compound	case	theory	remark	result
(111) face of TiN with a full O adlayer, one-third H-capped, occupying the positions of the missing next N layer	C atom (in C6H16N, which has no bond to the surface; bonded to 3 H and C; one of 3 alike) of reacted NEt3 (turned into C6H16N (with H from the slab, with no bond to the surface)), areal coverage of 1.08 per square nanometer	r2SCAN on r2SCAN+rVV10 geometries	an idealized termination; other products may be lower; the hole is probably overscreened in this small cell; a charge-transfer final state, so the main line may lie higher	Q_Bader of C (final state, incl. core-hole charge) -1.20 e; adsorbate's uptake of Bader electrons in response to core ionisation (overstates the charge transfer) 0.61
gaseous N,N'-diisopropyl-N'',N''-dimethylguanidine (Hguan)	C atom (bonded to 3 H and N; one of 2 alike), free molecule	r2SCAN on r2SCAN+rVV10 geometries	-	Bader effective charge of carbon in the ground state 0.41 e; Q_Bader of C (final state, incl. core-hole charge) -0.76 e; spread of initial-state C 1s binding-energy shifts over like sites (maximum minus minimum) 0.32 eV
pristine Ru(0001)	C atom (bonded to 2 H and 2 C) of intact adsorbed EtCOOH, areal coverage of 0.99 per square nanometer	r2SCAN on r2SCAN+rVV10 geometries	the hole is probably overscreened in this small cell; a charge-transfer final state, so the main line may lie higher	Q_Bader of C (final state, incl. core-hole charge) -1.06 e; adsorbate's uptake of Bader electrons in response to core ionisation (overstates the charge transfer) 0.48
surface-hydroxylated m-HfO2(-111) (2.3 OH_t and 2.3 OH_br per nm²)	C atom (in C3H9Si; bonded to 3 H and Si; one of 3 alike) of the adsorbed product of the step O-H* + SiMe3(NMe2) → O-SiMe3* + HNMe2, areal coverage of 0.76 per square nanometer	r2SCAN on r2SCAN+rVV10 geometries	the product may have lower forms	Bader effective charge of carbon in the ground state -0.73 e; Q_Bader of C (final state, incl. core-hole charge) -1.41 e; adsorbate's uptake of Bader electrons in response to core ionisation (overstates the charge transfer) 0.09; spread of initial-state C 1s binding-energy shifts over like sites (maximum minus minimum) 0.34 eV
gaseous (1,3-cyclohexadiene)(methylcyclopentadienyl)iridium (Ir(MeCp)(chd))	C atom (bonded to 2 H and 2 C; one of 2 alike), isolated molecule	r2SCAN on r2SCAN+rVV10 geometries	-	Bader effective charge of carbon in the ground state 0.05 e; Q_Bader of C (final state, incl. core-hole charge) -1.09 e
bare RuAl(110)	C atom (bonded to 3 H and N; one of 6 alike) of intact adsorbed Sn(NMe2)4, coverage 1.00 per nm²	r2SCAN on r2SCAN+rVV10 geometries	partly dissociated, with a bond stretched by over 18%; at best metastable, as a reacted form is lower	Bader effective charge of carbon in the ground state 0.34 e; Q_Bader of C (final state, incl. core-hole charge) -0.76 e; adsorbate's uptake of Bader electrons in response to core ionisation (overstates the charge transfer) 0.57; spread of initial-state C 1s binding-energy shifts over like sites (maximum minus minimum) 0.07 eV
TaC–monoclinic HfO2–TaC junction with all three layers (001)-oriented	C atom (bonded to 5 Ta at 2.16 to 2.31 Å; in the electrode's outer plane) in a stack	r2SCAN	one small model of the interface	Bader atomic charge QB(C) in the electronic ground state -1.79 e
pristine Ir(111)	C atom (in C6H18N3Si; bonded to 3 H and N; C-N 1.48 Å; one of 5 alike) of reacted SiH(NMe2)3 (split into C6H18N3Si (on Ir) and H (on Ir)), areal coverage of 0.98 per square nanometer	r2SCAN on r2SCAN+rVV10 geometries	other products may be lower	Bader effective charge of carbon in the ground state 0.30 e; Q_Bader of C (final state, incl. core-hole charge) -0.81 e; adsorbate's uptake of Bader electrons in response to core ionisation (overstates the charge transfer) 0.57; spread of initial-state C 1s binding-energy shifts over like sites (maximum minus minimum) 0.09 eV